Calculated properties

formula; symmetry; functional; MFP below which phonons contribute 50% of κ_lat at 300 K (r²SCAN, BTE) [nm]; four-phonon contribution to the total scattering rate of heat-carrying phonons at 300 K (BTE, r2SCAN) [%]
Li3MnO3; P42/mnm; r2SCAN meta-GGA; 39.1; 17.9